Calculated properties

[LDA on PBEsol geometries] W (Im-3m, #229), randomly distributed P_W substitutional defects, c = 6.0/100 per lattice site: density of states at the Fermi level = 0.48 states/(eV atom)
[ωB97M-V//ωB97X-D3(BJ)] gaseous IrO2I⁻, anion of: iododioxoiridium: GS spin multiplicity = 2
[rev-vdW-DF2] Ru(tmm)(CO)2 adsorbed on Ru(0001) precovered with 9.8 O per nm², 1.02 nm² cell, tmm: trimethylenemethane: shortest bond between an Ru atom of the adsorbate and an Ru atom of the surface = 2.67 angstrom, closest C(ads)–Ru(surf) contact = 2.23 angstrom, maximum Ru-C bond length within the adsorbate = 2.28 angstrom, C–C bond distance in the adsorbate = 1.43 angstrom, carbon–oxygen bond length in the adsorbate = 1.17 angstrom
[scalar-relativistic LDA] isolated system of one neutral neon atom and one neutral iridium atom, zero of energy at infinitely separated atoms, lowest electronic state obtained (remark: not checked against measurements): V(r = 0.6 Å) = 614.7 eV, V(r = 0.7 Å) = 350.7 eV, V(r = 0.8 Å) = 210.3 eV
[r2SCAN + T-matrix and Boltzmann transport] AlN, Mg_Al, -1 charge state, 1 × 10²⁰ defects per cm³, at 300 K within the relaxation time approximation, excluding scattering by free carriers (remark: this method missed its lab check on dopants that give free carriers; the defect's scattering is probably a little low): 50% accumulation frequency of the lattice thermal conductivity = 4.5 THz, MFP at the 50% point of the phonon thermal conductivity accumulation function = 390 nm
[RPBE//r2SCAN+rVV10] otherwise adsorbate-free Ge(001)-(2×1), reaction Cl* + H* → HCl(g) (recombinative desorption) at neighbouring atoms of two dimers in one row (Ge-Cl and Ge-H), slab model with a 2.56 nm² lateral cell (remark: not checked against measurements): reaction energy ΔEr to the isolated products = 1.13 eV, energy of reaction to the adsorbed products (desorption not included) = 1.13 eV, ΔE_des of the gaseous product = 0.00 eV
[RPBE//r2SCAN+rVV10] clean Al(111) surface after uptake of 29.0 H atoms/nm², removal of one surface atom as Al(g), periodic surface cell, 0.83 nm² in area (remark: not checked against measurements; a rebuilt layer, which a real surface needn't reach; an upper bound): removal energy at the easiest site found, with any ligands taken from the surface = 3.10 eV
[r2SCAN+rVV10] 2×1-reconstructed Si(001), otherwise H-terminated, reaction BCl3(g) → BCl2* + Cl* (dissociative adsorption; BCl2 goes to the Ge atom and Cl to the Si atom) at neighbouring atoms of two dimers in one row (bare Si and bare Ge), slab model with a 2.36 nm² lateral cell: zero-point vibrational energy (ZPVE) correction to the reaction energy of the product relative to the separated reactants = 0.03 eV
[RPBE//rev-vdW-DF2] Hacac adsorbed on Si-terminated MnP-type RhSi(011) (axes b < a < c), Hacac: acetylacetone (enol) (remark: the same calculation in rev-vdW-DF2 missed its lab check): adsorbate binding energy (negative = attractive) = -0.14 eV, ΔE_form with CH4, H2O and H2 gases as the energy reference = 5.98 eV
[r2SCAN+rVV10//rev-vdW-DF2] reaction BN(C(CH3)(NCH(CH3)2))(CH(CH3)2)* → iPr-amd* + B* on Co(0001), iPr-amd: N,N'-diisopropylacetamidinate (remark: the same calculation in rev-vdW-DF2 missed its lab check): activation energy (Ea) relative to the adsorbed reactant state = 1.90 eV
[DFT-HSE06] NbNiP (Pnma, #62), crystal structure from r2SCAN, cell edges b, a, c in order of increasing length: product of bulk resistivity and electron mean free path for current along a, with constant mean free path = 47.8 ×10⁻¹⁶ Ω m², ρ₀λ product along b (constant mean free path approximation) = 47.7 ×10⁻¹⁶ Ω m², c-axis ρ₀λ figure of merit in the constant-mean-free-path approximation = 43.0 ×10⁻¹⁶ Ω m², ρ·λ (constant-MFP model, with ρ taken as 3/Tr σ) = 46.0 ×10⁻¹⁶ Ω m²
[ωB97M-V/SMD//B3LYP-D4] fifth intermediate in the aqueous cleavage of the Si-N bond of Si(NH2)F2-NH2 (a cluster model of silicon nitride) by water (helped by H3PO4), 3 further explicit waters, etchant at 1 mol/L, associative path; at this point: adduct: Wiberg bond index of the Si–N bond to the leaving group = 0.48, IAO net charge q(Si) of the central atom = 1.96 e, IAO partial charge of the leaving nitrogen atom = -0.77 e, Wiberg bond index of the newly formed Si–O bond = 0.79
[RPBE ΔSCF on r2SCAN+rVV10 geometries] bare NiSi (010) substrate (Pnma axes, b < a, c), N atom (bonded to 2 H and N) of intact adsorbed N2H4, adsorbed at an areal density of 0.89/nm² (remark: not checked against measurements; the thin slab distorts; the surface is metastable, as it has a lower form; at best metastable, as a reacted form is lower): work-function-corrected N 1s BE shift (adsorbate-free surface Φ added) relative to N bonded to 2 H and N in gas-phase N2H4 = -1.37 eV
[r2SCAN+rVV10] a-SiO2 (4.1 OH/nm²), band of the skeletal bend at N bonded to two C and Hf (mixed with the skeletal bend at Hf bonded to five C, two N and O; one mode per cell) at the reacting site before the step O-H* + O-Hf(C5H5)(NMe2)2* → (O)2Hf(C5H5)(NMe2)* + HNMe2 (earlier: HfCp(NMe2)3 binds at O-H and loses NMe2 as HNMe2), computational cell 1.5 nm² in area (remark: not checked against measurements; one small patch, and a learned potential made the glass; less sure, as it couples to atoms that were held): IR intensity per cell with the field normal to the surface = 2.4 km/mol
[PBEsol on HSE06 geometries] nitrided SiO2 on 4H-SiC(11-20), model's 2 Si atoms bonded to three O and one C in the amorphous SiO2 in a stack (remark: atoms' shifts narrowly missed their lab check; one small model of the interface; the frozen core made Si's shifts 12% too large in test molecules; includes this model's interface dipole): mean initial-state Si 2p binding-energy shift (relative to the mean line inside the 4H-SiC) = 0.97 eV, lowest initial-state Si 2p binding-energy shift (relative to the mean line inside the 4H-SiC) = 0.96 eV, highest initial-state Si 2p binding-energy shift (relative to the mean line inside the 4H-SiC) = 0.98 eV
[detailed balance with unit sticking on rev-vdW-DF2] CH3F adsorbed on Si-terminated CoSi2(111) (remark: this method missed its lab check on binding energies): lg(k_des/s⁻¹) at T = 200 °C = 12.4, lg(k_des/s⁻¹) at T = 300 °C = 12.5, lg(k_des/s⁻¹) at T = 400 °C = 12.6